Simulation summary

compound & space group & theory & result \\
\hline
La2Ni4GeAs3 & P-4m2 & r2SCAN meta-GGA & distance between the nearest nickel and arsenic atoms 2.40 Å; distance between the nearest nickel and germanium atoms 2.40 Å; distance between the nearest lanthanum and nickel atoms 3.17 Å \\
AlCa & Pmmn, #59 & r2SCAN meta-GGA & minimum Al–Al interatomic distance 2.73 Å; distance between the nearest calcium and aluminum atoms 3.16 Å \\
C5H6BrNO4S & P21/c & r2SCAN+rVV10 & distance between the nearest carbon and hydrogen atoms 1.09 Å; distance between the nearest oxygen and nitrogen atoms 1.21 Å; minimum C–C interatomic distance 1.33 Å; distance between the nearest oxygen and sulfur atoms 1.44 Å; distance between the nearest carbon and bromine atoms 1.86 Å \\
Zn$_3$Mg$_5$ & P6$_3$/mcm, #193 & r2SCAN meta-GGA & distance between the nearest magnesium and zinc atoms 2.76 Å \\
ScAgP$_2$O$_7$ & P2$_1$/c, #14 & r2SCAN meta-GGA & distance between the nearest phosphorus and oxygen atoms 1.50 Å; distance between the nearest scandium and oxygen atoms 2.02 Å; distance between the nearest silver and oxygen atoms 2.38 Å \\
C$_{10}$H$_{16}$Cu$_3$N$_{10}$Zn & P$\bar{1}$, #2 & r2SCAN+rVV10 & distance between the nearest nitrogen and hydrogen atoms 1.02 Å; distance between the nearest carbon and hydrogen atoms 1.09 Å; distance between the nearest carbon and nitrogen atoms 1.17 Å; distance between the nearest copper and carbon atoms 1.88 Å; distance between the nearest zinc and nitrogen atoms 1.94 Å; distance between the nearest copper and nitrogen atoms 2.00 Å \\
UNaRbCl$_6$ & P$\bar{3}$1c, #163 & r2SCAN+U & distance between the nearest uranium and chlorine atoms 2.64 Å; distance between the nearest sodium and chlorine atoms 2.81 Å; distance between the nearest rubidium and chlorine atoms 3.31 Å \\
ZnRb$_3$Br$_5$ & Pnma, #62 & r2SCAN+rVV10 & distance between the nearest zinc and bromine atoms 2.39 Å; distance between the nearest rubidium and bromine atoms 3.32 Å \\
RuSr$_3$C$_4$ & C2/m, #12 & r2SCAN meta-GGA & minimum C–C interatomic distance 1.29 Å; distance between the nearest ruthenium and carbon atoms 2.00 Å; distance between the nearest strontium and carbon atoms 2.74 Å \\
Al$_6$Ag$_6$Ca & Immm, #71 & r2SCAN meta-GGA & distance between the nearest silver and aluminum atoms 2.68 Å; minimum Al–Al interatomic distance 2.69 Å; distance between the nearest calcium and silver atoms 3.06 Å \\
EuSHBr & P6$_3$mc, #186 & r2SCAN+rVV10 & distance between the nearest hydrogen and sulfur atoms 1.34 Å; distance between the nearest europium and sulfur atoms 2.89 Å; distance between the nearest hydrogen and bromine atoms 3.05 Å \\
Ba2Ca2Bi2S & I4/mmm & r2SCAN+rVV10 & distance between the nearest calcium and sulfur atoms 2.63 Å; distance between the nearest barium and sulfur atoms 3.14 Å; distance between the nearest calcium and bismuth atoms 3.50 Å \\
V$_2$NbBaO$_8$ & C2/m, #12 & r2SCAN+U & distance between the nearest vanadium and oxygen atoms 1.66 Å; distance between the nearest niobium and oxygen atoms 1.97 Å; distance between the nearest barium and oxygen atoms 2.76 Å \\
Ti$_5$Sr$_4$RaO$_{15}$ & P4/mmm, #123 & r2SCAN meta-GGA & distance between the nearest titanium and oxygen atoms 1.93 Å; distance between the nearest strontium and oxygen atoms 2.73 Å; distance between the nearest radium and oxygen atoms 2.78 Å \\
Fe$_4$Ba$_2$AsP$_3$ & Amm2, #38 & r2SCAN meta-GGA & distance between the nearest iron and phosphorus atoms 2.32 Å; distance between the nearest iron and arsenic atoms 2.42 Å; distance between the nearest barium and arsenic atoms 3.32 Å; distance between the nearest barium and phosphorus atoms 3.34 Å \\
WV$_2$Ge$_6$ & C222, #21 & r2SCAN meta-GGA & minimum Ge–Ge interatomic distance 2.57 Å; distance between the nearest vanadium and germanium atoms 2.60 Å; distance between the nearest tungsten and germanium atoms 2.64 Å \\
NpAgSbS$_4$ & Imma, #74 & r2SCAN+rVV10 & distance between the nearest silver and sulfur atoms 2.56 Å; distance between the nearest neptunium and sulfur atoms 2.68 Å; distance between the nearest antimony and sulfur atoms 2.74 Å \\
TiCo2Zn & P4/mmm & r2SCAN meta-GGA & distance between the nearest cobalt and zinc atoms 2.53 Å; distance between the nearest titanium and cobalt atoms 2.53 Å \\
SnAg$_2$SrSe$_2$S$_2$ & C2, #5 & r2SCAN+rVV10 & distance between the nearest tin and sulfur atoms 2.41 Å; distance between the nearest silver and sulfur atoms 2.48 Å; distance between the nearest tin and selenium atoms 2.53 Å; distance between the nearest strontium and selenium atoms 3.25 Å \\
Ni3CuSi6 & R-3m & r2SCAN meta-GGA & distance between the nearest nickel and silicon atoms 2.27 Å; distance between the nearest nickel and copper atoms 2.37 Å \\
Y6IrSe5 & C2/m & r2SCAN meta-GGA & distance between the nearest yttrium and iridium atoms 2.71 Å; distance between the nearest yttrium and selenium atoms 2.92 Å \\
RhLaGeO & P4/nmm, #129 & r2SCAN meta-GGA & distance between the nearest lanthanum and oxygen atoms 2.38 Å; distance between the nearest rhodium and germanium atoms 2.43 Å \\
V$_2$K$_3$Cl$_9$ & P6$_3$/mmc, #194 & r2SCAN+U+rVV10 & distance between the nearest vanadium and chlorine atoms 2.29 Å; distance between the nearest potassium and chlorine atoms 3.35 Å \\
Pu$_4$Cs$_3$Br$_{12}$ & Im$\bar{3}$, #204 & r2SCAN+U & distance between the nearest plutonium and bromine atoms 2.98 Å; distance between the nearest cesium and bromine atoms 3.73 Å \\
AlCrV$_4$ & P2/m, #10 & r2SCAN meta-GGA & minimum Al–Al interatomic distance 2.54 Å; minimum Cr–Cr interatomic distance 2.54 Å; minimum V–V interatomic distance 2.54 Å \\
C$_3$H$_{11}$NO$_7$P$_2$Zn & P$\bar{1}$, #2 & r2SCAN+rVV10 & distance between the nearest hydrogen and oxygen atoms 0.99 Å; distance between the nearest nitrogen and hydrogen atoms 1.05 Å; distance between the nearest hydrogen and carbon atoms 1.09 Å; distance between the nearest phosphorus and oxygen atoms 1.51 Å; distance between the nearest zinc and oxygen atoms 1.91 Å \\
PaTlCs$_2$Br$_8$ & P2/m, #10 & r2SCAN+rVV10 & distance between the nearest protactinium and bromine atoms 2.70 Å; distance between the nearest thallium and bromine atoms 3.12 Å; distance between the nearest cesium and bromine atoms 3.42 Å \\
Lu$_2$CsF$_7$ & Cmmm, #65 & r2SCAN meta-GGA & distance between the nearest lutetium and fluorine atoms 2.16 Å; distance between the nearest cesium and fluorine atoms 3.04 Å \\
Ni$_6$TaHf & P$\bar{6}$m2, #187 & r2SCAN meta-GGA & minimum Ni–Ni interatomic distance 2.44 Å; distance between the nearest hafnium and nickel atoms 2.58 Å; distance between the nearest tantalum and nickel atoms 2.58 Å \\
AgBa$_4$F$_{10}$ & R$\bar{3}$m, #166 & r2SCAN meta-GGA & distance between the nearest silver and fluorine atoms 2.09 Å; distance between the nearest barium and fluorine atoms 2.52 Å \\
LiErSn & P63mc & r2SCAN meta-GGA & distance between the nearest lithium and tin atoms 2.69 Å; distance between the nearest lithium and erbium atoms 3.08 Å \\
MgCaK$_2$Sb$_2$ & P$\bar{4}$m2, #115 & r2SCAN+rVV10 & distance between the nearest calcium and antimony atoms 3.04 Å; distance between the nearest magnesium and antimony atoms 3.04 Å; distance between the nearest potassium and antimony atoms 3.58 Å \\